First-principles data

Zr4TaN4 [I4/m] was studied in PET-OMAD-S (machine-learned potential), where its formation energy per atom equals -1.72 eV per atom.
Within MACE-MPA-0 (machine-learned potential), PdAuAg₂Bi₆ [P2] is found to have a formation energy per atom of -0.01 eV per atom.